Simulation summary

compound & symmetry & system & functional & remark & result \\
\hline
hydrogen-containing amorphous carbon (36 at.% H, cell formula C₉₆H₅₄) & - & reaction C=C + NH3 → C(NH2)-CH of one molecule with one C=C bond, at one 1.32 Å bond picked as typical, with the attacked C bonded to 3 C, and the double bond's other C to 3 C at angles of 116° and 126° to the bond, in the product & r2SCAN+rVV10 & the glass is a bond-switching model & distance from the attacked C to the double bond's other C 1.53 Å; interatomic distance from the attacked C center to the N of the reacting molecule 1.47 Å; interatomic distance between the reacting molecule's N and the migrating H 2.03 Å; distance from the double bond's other C to the transferred H 1.08 Å \\
Si-N bond scission by aqueous H₃PO₄ in Si(NH₂)₂(OH)-NHSiH₃ (a model cluster for Si3N4) & - & no further explicit waters, etchant at 1 mol/L, associative path & LC-ωPBE-D3(BJ)/SMD//B3LYP-D4 & this method missed its lab check; the change with temperature is unreliable; probably overstates the barrier, as another protonated group would leave first; ωB97M-V's Si-N barriers are far below those from measured etch rates & log10 of the Eyring rate constant per bond (s⁻¹) at 80 °C and 1 M etchant 5.9; log10 of the Eyring rate constant per bond (s⁻¹) at 160 °C and 1 M etchant 7.4 \\
amorphous Ga-Zn oxide (Ga:Zn = 2:1) & - & Ga atom (neighbours O at 1.81, 1.82, 1.89 and 2.05 Å; nearest metal Zn at 2.81 Å; 2.94 Å from the defect) at an O vacancy (charge +2; the missing O was bonded to 2 Ga and 1 Zn; nearest metals Zn at 2.4 Å, Ga at 2.5 Å, Ga at 2.8 Å, Ga at 2.9 Å and Zn at 3.3 Å) & HSE06 ΔSCF on r2SCAN geometries & not checked against measurements; a learned potential made the glass; without the cell's charged background, about 0.2 eV higher per unit of positive charge & core-electron binding energy shift ΔCEBE of Ga 2p from the Ga mean in the defect-free film 0.54 eV \\
O vacancy with added 2 F near the interface of SiO2 on Si0.75Ge0.25(001) strained to Si & - & 0.3 Å into the Si0.75Ge0.25 from interface 1 & TASK & one site in one model; one charge is only metastable; includes a wider rearrangement of the stack; the same calculation in HSE06 missed its lab check & Fermi level position above the Si₀.₇₅Ge₀.₂₅ VBM where the stable charge state changes between +2 and +1 -0.30 eV; Fermi level position above the Si₀.₇₅Ge₀.₂₅ VBM where the stable charge state changes between +2 and 0 -1.22 eV; Fermi level position above the Si₀.₇₅Ge₀.₂₅ VBM where the stable charge state changes between +1 and 0 -2.13 eV \\
amorphous In-Ga-Zn oxide (In:Ga:Zn = 1:3:2) & - & hydroxyl's H at an O vacancy holding two H (charge +2) & r2SCAN & such values missed their lab check, which had only other elements; a learned potential made the glass; some sites include a lasting rearrangement of the glass & absolute ²H quadrupole coupling constant C_Q, averaged over 8 sites 0.246 MHz; smallest ²H NMR quadrupolar coupling magnitude C_Q in a set of 8 sites 0.196 MHz; max abs(C_Q) for ²H over 8 sites 0.285 MHz; 1σ width of the distribution of ²H quadrupolar coupling (C_Q) magnitudes over 8 sites 0.037 MHz \\
(001)-(2×1) surface of Si, clean away from the reaction site & - & reaction GeCl3* → GeCl2* + Cl* (decomposition of an adsorbed fragment; the group's Cl moves to a surface Si atom that is two bonds from its site, and its Ge atom bonds to a surface Si atom that is two bonds from its site) at the two atoms of one dimer (Si-GeCl3 and Si-Cl), 2.36 nm² cell & r2SCAN+rVV10 & the surface rearranged as it relaxed & zero point energy correction to the activation barrier from the path's start -0.01 eV \\
amorphous gallium zinc oxide with an atomic Ga:Zn ratio of 1:5 & - & Zn atom (bonded to 4 O; 3.01 Å from the defect) at an O vacancy holding one H (charge -1; as H on metal; the missing O was bonded to 1 Ga and 2 Zn; nearest metals Ga at 1.5 Å, Zn at 1.5 Å, Zn at 1.9 Å, Zn at 3.1 Å and Zn at 3.2 Å) & LAK on r2SCAN geometries & such values missed their lab check; a learned potential made the glass; it may ionize in a larger cell; metals trap two of the electrons, and in HSE06 such forms are almost never as stable as charge +1 & electric quadrupole interaction constant C_Q(⁶⁷Zn) 31.4 MHz \\
hafnium(IV) oxide & Pca2₁, no. 29 & defect pair of N replacing O and H at an interstitial site, charge -1, spin 1/2, on the O site with 3 Hf at a mean 2.10 Å, about C1 symmetry, nucleus: O with 3 Hf at 2.02 to 2.18 Å, 3.59 Å from the atom with the most spin & HSE06 & this charge is never the stable one; the electron may be partly the host's own & ¹⁷O A-tensor eigenvalue of smallest magnitude -18.4 MHz; ¹⁷O HFC principal value Aii (second largest in magnitude) -18.5 MHz; oxygen-17 hyperfine interaction tensor eigenvalue farthest from zero -32.4 MHz; A_iso^core(¹⁷O) 3.12 MHz \\
SiO2 on Si3N4 & - & Si atom (bonded to 3 N at 1.75 to 1.79 Å and 1 Si at 2.43 Å; 1.5 Å from the defect's centre; 0.5 Å into the amorphous Si3N4 from the interface) at an O vacancy (charge 0; 0.3 Å into the amorphous Si3N4 from the interface) in a stack & HSE06 & one small model of the interface & q_IAO(Si) in the ground state 1.07 e \\
(101)-oriented alpha-cristobalite SiO₂ with a silanol number of 4.9 OH/nm2 (all single silanols) & - & reaction O-H* + Si(OMe)4 → O-Si(OMe)3* + MeOH (first ligand exchange), 1.63 nm² cell & HSE06-D3(BJ)//r2SCAN+rVV10 & - & lowest unoccupied eigenvalue of the final-state slab (E_vac = 0, any gas-phase product removed) -0.91 eV \\
elementary step NH₃(ad) → NH₂(ad) + H(ad) on acac-modified Mo(110) (ligand density 2.3 nm⁻²) & - & 1.75 nm² cell, acac: acetylacetonate & optB88-vdW//rev-vdW-DF2 & not checked against measurements; the layer rearranges into a lower form than its reference; the layer has a lower arrangement that the search missed & reaction energy for separately adsorbed reactants and products -0.46 eV \\
pristine MgO(100) & - & one impact of a neutral 25 eV Ar atom, incident along the normal, on a line that passes 0.62 Å from O at the top and 1.48 Å from Mg at the top, slab at 0 K, at the moment of the greatest force on the projectile & r2SCAN molecular dynamics & the total energy wasn't well conserved; one trajectory, not a mean & projectile kinetic energy 11.48 eV \\
O_i close to the Ge(001)–Al₂O₃ boundary & - & 0.1 Å into the amorphous Al2O3 from interface 2, the lower (001) face of Ge against Al2O3, bonded to 1 Al + 2 Ge at charge 0, bonded to 2 Ge at charge -2 & HSE06 & one site in one model; its rebonding leaves an atom further out short of a bond; the defect moves or rebonds away from this site; this method missed its lab check & isotropic Ge-73 hyperfine coupling constant of the atom with the largest spin density, charge state -1 -47.0 MHz \\
cleavage of the Ga–As bond by HF in water for the Ga(OH)₂(H₂O)-AsH₂ cluster model of GaAs & - & 4 further explicit waters, etchant at 1 mol/L, an alternative to the lowest path found, direct path with no adduct & ωB97M-V/SMD//B3LYP-D4 & this method missed its lab check; the metal has fewer neighbors than in many solids, so may react far more easily than its film; the metal may hold too few waters; ωB97M-V's barriers on metals are below measured ones & largest free energy barrier at 25 °C measured from the reactants or any preceding minimum 86.8 kJ mol⁻¹ \\
CF₂C(O)CC(CF₃)O_ads on rhodium (100) & - & - & rev-vdW-DF2 & - & minimum bond length from adsorbed-species oxygen to surface rhodium 2.06 Å; minimum bond length from adsorbed-species carbon to surface rhodium 1.99 Å; longest intra-adsorbate O-C bond length 1.37 Å; maximum C–C bond distance in the adsorbate 1.53 Å; longest intra-adsorbate C-F bond length 1.36 Å \\
one He atom on free-standing graphene with a trivacancy & - & - & r2SCAN+rVV10 & - & ZPE correction (permeation TS minus free-gas reference) 0.087 eV \\